1. rhombohedral NiHfS3 in R-3, #148: r2SCAN+rVV10 mean atomic volume 18.4 Å^3/atom
2. monoclinic NaTiVO5 in P2_1/c, #14, non-spin-polarized: DFT (r2SCAN) mean atomic volume 12.4 Å^3/atom